Computed values

At the PBE+D3(BJ) level, the (10-10) surface of wurtzite ZnS [P63mc] (13.1 Å film) shows a calculated band gap of 2.32 eV. Experiment gives bulk ZnS (2H, P63mc) a band gap of 3.91 eV (2 K, gap at Gamma).
According to PBE+D3(BJ), the neutral point defect V_C in hexagonal SiC [P6_3/mmc, hexagonal] (48-atom cell) (remark: doubtful) has a density of states within about 0.4 eV of the Fermi level of 0.051 states/eV per atom.
According to r2SCAN meta-GGA, half-Heusler PbAuY has a density of states within about 0.4 eV of the Fermi level of 0.098 states/eV per atom.
According to DFT (PBEsol), the (110) facet of tetragonal PtRh [P4/mmm, tetragonal] (7.7 Å film) has a density of states within about 0.2 eV of the Fermi level of 1.640 states/eV per atom.
According to r2SCAN+D3(BJ)-ATM, the (001) facet of scheelite-type ThGeO4 (5.7 Å film) has a calculated smallest direct gap of 4.429 eV.
According to MS2, the (11-20) surface of CuPt-ordered GaAlAs2 [R3m] (8.0 Å film) (remark: doubtful: it includes the strain energy of another functional's geometry) has a surface energy of 0.79 J/m2.
At the DFT (PBE) level, monoclinic CoP2 [P2_1/c, monoclinic] shows a volume of 13.1 Å³/atom.
According to DFT (PBE), the (11-20) facet of hexagonal TiIn2MgN4 [P-6m2, hexagonal] (7.0 Å film) has an ionization energy of 4.65 eV.
At the r2SCAN meta-GGA level, P substituting for C (site 6 of 6) in TiSiC2 [P3m1] (1 in 18) (remark: doubtful) shows a net spin moment of the cell of 0.013 μB and a largest spin moment on one atom of 0.006 μB.
According to DFT (PBE), the neutral point defect V_Sn (12-fold site) in Remeika phase Sn13Co4La3 (40-atom cell, from the pure elements) (remark: doubtful: it includes the strain energy of another functional's geometry) has a formation energy of -0.28 eV.
At the PBE+D3(BJ) level, the (100) facet of tetragonal Ag2NaSbS4 [I-42m, tetragonal] (6.1 Å film) shows an ionization energy of 5.12 eV.
At the r2SCAN meta-GGA level, the (010) facet of orthorhombic NiPtGe [Pmmn, orthorhombic] (11.0 Å film) shows a density of states within about 0.2 eV of the Fermi level of 0.541 states/eV per atom.